First-principles data

In$_3$GaAs$_2$Sb$_2$ (C2/m, #12) was studied in PET-MAD-S 1.6 (machine-learned potential), where its polycrystalline shear modulus in the Voigt-Reuss-Hill approximation equals 26.86 GPa, its Young's modulus (Voigt–Reuss–Hill average) equals 69.08 GPa, its Poisson's ratio (Hill) equals 0.286, its polycrystalline longitudinal elastic wave velocity v$_l$ equals 3.616 km s⁻¹, its transverse wave speed c$_T$ in a polycrystalline solid equals 1.980 km s⁻¹ and its θ$_D$ from elastic constants equals 226.4 K.
Within HSE03, ScZr12Al3 (P4/mmm) is found to have a N(E) within ~0.4 eV of E$_F$ of 0.870 states/eV per atom.
Hf$_2$PdCu (110) (P4/mmm, #123) (6.9 Å film) was studied in PBEsol+DMFT, where its maximum dynamically screened moment of a d shell in the paramagnetic state equals 0.045 Bohr magnetons, its maximum short-time (τ = 0) d-shell moment equals 0.842 Bohr magnetons and its quasiparticle mass renormalization equals 1.005.
MnCuGa (11$\bar{2}$0) (P6$_3$/mmc, #194) (8.2 Å film) was studied in LDA, where its total magnetic moment per atom equals 1.05 μB per atom.